When ScInS₃ (Cmc2₁) is calculated with r2SCAN meta-GGA, the static relative permittivity is 11.8.